Relaxed structures from a DFT study of the gas-phase ligand exchange PtH3F3 + AlH3 → PtH4F2 + AlH2F

They can include metastable forms and fragments. Learned potentials proposed many of the starting structures.

A free molecule (2 F, 4 H and 1 Pt atoms, triplet), relaxed in ωB97X-D3(BJ):
7
pbc="F F F"
Pt -0.084 0.154 0.01
F -1.641 0.686 -1.024
F 0.393 1.629 1.183
H -0.108 -1.212 -0.726
H 1.109 -0.647 0.596
H -0.747 -0.873 1.065
H 1.079 0.263 -1.104

The products' complex (1 Al, 3 F, 6 H and 1 Pt atoms, triplet), relaxed in ωB97X-D3(BJ):
11
pbc="F F F"
Pt 0.361 -0.535 -1.203
F -2.196 1.007 1.381
F -0.507 -1.027 0.702
F 0.325 1.216 0.085
H 1.884 -1.035 -1.215
H 0.991 -0.025 -2.491
H 0.31 -1.848 -1.964
Al -0.592 0.592 1.47
H 0.095 1.776 2.595
H -0.821 -0.33 -2.266
H 0.15 0.209 2.905

The reactants' complex (1 Al, 3 F, 6 H and 1 Pt atoms, triplet), relaxed in ωB97X-D3(BJ):
11
pbc="F F F"
Pt -0.022 -0.759 -1.396
F -1.436 -0.117 0.287
F 0.926 -0.916 0.683
F 0.517 1.279 -0.503
H 1.071 -1.092 -2.389
H -0.746 -0.477 -2.695
H -0.431 -2.163 -1.786
Al 0.017 0.541 1
H -0.647 1.971 1.876
H 1.095 1.378 2.171
H -0.344 0.356 2.751
